First-principles data

NbRh6Si4 (space group P-6m2) was studied in r²SCAN, where its ΔEf equals -0.77 eV/atom.

O7 P1 V1 Zr1 (space group P21/c) was studied in r²SCAN, where its ΔEf equals -2.87 eV/atom.

Within r²SCAN, B16 Ba7 O31 (space group C2) is found to have a ΔEf of -2.85 eV/atom.

Within r²SCAN, H4 Ir1 Li3 (space group Cmcm) is found to have a ΔEf of -0.48 eV/atom.

antifluorite Li2S (space group Fm-3m) was studied in r²SCAN, where its ΔEf equals -1.51 eV/atom. Experiment gives it a formation enthalpy of -441.4 kJ/mol (298.15 K).

Within r²SCAN, C4 Ir1 Sc1 Y2 (space group Immm) is found to have a ΔEf of -0.50 eV/atom.

Within r2SCAN+D4, Te5 Zr1 (space group Cmcm) is found to have a ΔEf of -0.58 eV/atom.

In1 O3 Y1 (space group R-3) was studied in HSE, where its ΔEf equals -2.62 eV/atom.

Ba4 I2 Sb5 (space group I4/mmm) was studied in optB86b-vdW, where its ΔEf equals -1.09 eV/atom.

Within GGA-PBEsol, Cu2 P1 Si1 Ti2 (space group P4mm) is found to have a ΔEf of -0.72 eV/atom.

Within r²SCAN, Ag1 Mg1 Pd2 (space group Fm-3m) is found to have a ΔEf of -0.43 eV/atom.

Within r2SCAN+rVV10, O4 Pb1 Sb2 (space group C2/m) is found to have a ΔEf of -1.41 eV/atom.

CaGa2GeO6 (space group P21/c) was studied in r²SCAN, where its ΔEf equals -2.31 eV/atom.

Tc (space group P-3m1) was studied in DFT-LDA, where its ΔEf equals 0.04 eV/atom.

Within r²SCAN, Bi2 Br4 Hg1 Se2 (space group C2/m) is found to have a ΔEf of -0.63 eV/atom.

Within r²SCAN, Li2ReRuP2 (space group P-4m2) is found to have a ΔEf of -0.57 eV/atom.

Within r2SCAN+rVV10, Au1 Sb2 Sc1 (space group P-3m1) is found to have a ΔEf of -0.44 eV/atom.

Within r²SCAN, Li1 Mo1 S2 (space group P-1) is found to have a ΔEf of -1.14 eV/atom.

Co2 Cu3 Li5 O10 (space group C2/m) was studied in r2SCAN+U, where its ΔEf equals -1.48 eV/atom.

LiBiO2 (space group Pnma) was studied in r2SCAN+D4, where its ΔEf equals -1.60 eV/atom.

Within GGA-PBE, BaIn3 (space group Pm-3m) is found to have a ΔEf of -0.28 eV/atom.

Within r2SCAN+rVV10, Hf1 S3 Sn1 (space group Pnma) is found to have a ΔEf of -1.30 eV/atom.

B8 Lu1 Mg1 Ni2 (space group Amm2) was studied in r²SCAN, where its ΔEf equals -0.38 eV/atom.

Within r²SCAN, Be2Ga2Te5 (space group C2) is found to have a ΔEf of -0.42 eV/atom.